Computed values

Task: estimate the ωB97X-D3(BJ) (ωB97X-V for some structures) result for the association complex formed by WH$_{3}$(O)Cl and AlH$_{3}$ in the gas phase before they exchange ligands to yield WH$_{4}$(O) and AlH$_{2}$Cl (singlet).
Answer: entropy at 298 K and 1 bar relative to the separated reactants -152.4 J/(mol K)